Computed values

Crystal, Space group, System, Functional, Remark, Average surface stress (fxx + fyy)/2 (positive in tension) [N/m]
tetragonal Ti5Se4(100) slab, I4/m, terminated by Se over Ti, r2SCAN meta-GGA, -, -0.3
orthorhombic PtBa2O3(101) slab, Immm, terminated by Ba over O, r2SCAN meta-GGA, "The ionisation energy lies outside the usual range, so it may be wrong", 1.4